Compound, System, Functional, Remark, Result
amorphous HfO2 film on amorphous In2O3, "O vacancy with 2 N in place of 2 O beside it (charge +5; spin moment 1 μB; 0.7 Å into the amorphous In2O3 from the interface; nearest its centre are Hf at 1.1 Å, O at 1.2 Å and N at 2.1 Å) in a stack", PBEsol on HSE06 geometries, atoms' shifts narrowly missed their lab check; one small model of the interface; includes a wider rearrangement of the stack; an unsure alignment; atoms move off their sites; the defect has rebonded away from its first site, "initial-state O 1s binding-energy shift caused by the defect (one atom 3.9 Å from the defect's centre, the higher in value of 2 sorts there) 0.55 eV; initial-state O 1s binding-energy shift caused by the defect (one atom 4.0 Å from the defect's centre) 0.13 eV; initial-state O 1s binding-energy shift caused by the defect (one atom 4.5 Å from the defect's centre) 0.27 eV; initial-state In 3d binding-energy shift caused by the defect (one atom 4.7 Å from the defect's centre) -0.23 eV; initial-state O 1s binding-energy shift caused by the defect (one atom 4.8 Å from the defect's centre) 0.26 eV; initial-state O 1s binding-energy shift caused by the defect (one atom 5.0 Å from the defect's centre) -0.01 eV"
"freestanding Hf0.5Zr0.5O2 membrane with (-111) faces and 6 cation layers, derived from the monoclinic P21/c polymorph", "Hf and Zr in alternate planes, bare, doped with 1 N for O and 1 F for O per 44 Å² cell, dopants in the middle layers", r2SCAN+rVV10, not checked against measurements, shortest distance from F to N 3.98 Å; mean change in the bond vectors far from the dopants 0.02 Å
near-interface Si dangling bond with three C back-bonds at nitrided SiO2 on polar-face 4H-SiC, "0.7 Å into the 4H-SiC from interface 1, the Si face, (0001), of 4H-SiC against nitrided SiO2, total charge 0, reaction: Si-H + HF → Si-F + H2", r2SCAN+rVV10 + transition-state theory with a kT/h prefactor, one path at one site in one model; not checked against measurements, log10 of the zero-point-corrected forward rate per second (at 125 °C) -6.5; log10 of the zero-point-corrected forward rate per second (at 400 °C) 1.7
gaseous [NbF5]2, name: niobium pentafluoride dimer, G0W0@ωB97X-D3(BJ)//ωB97X-D3(BJ), not checked against measurements, "binding energy of occupied level 13 (counted from the highest, with levels of like energy grouped) 37.2 eV; binding energy of occupied level 14 (counted from the highest, with levels of like energy grouped) 38.1 eV"